With G0W0@r²SCAN, we obtain for ZnTiN2 (Pna21) (start: r²SCAN) a min. E$_{g}$^dir (G0W0, r2SCAN start) of 4.03 eV and an energy of the minimum direct gap above E$_{g}$ in r²SCAN-based G₀W₀ of 0.42 eV.
Calculations on Sr$_{2}$CaPd$_{3}$O$_{6}$ (Fmmm, no. 69) with G0W0@r²SCAN yield a min. E$_{g}$^dir (G0W0, r2SCAN start) of 2.97 eV and an energy of the minimum direct gap above E$_{g}$ in r²SCAN-based G₀W₀ of 0.12 eV.